- GaAs, As_Ga-V_Ga complex, charge -2, spin 1/2, about Cs symmetry, nucleus: As with 3 Ga at 2.43 to 2.44 Å, 7.84 Å from the atom with the most spin: DFT-HSE06 (remark: the isotropic part lacks core polarization; in a test radical the isotropic part was over 25% off the all-electron value) principal ⁷⁵As hyperfine value (smallest in size) 84.7 MHz, principal ⁷⁵As hyperfine value (middle in size) 86.4 MHz, principal ⁷⁵As hyperfine value (largest in size) 98.3 MHz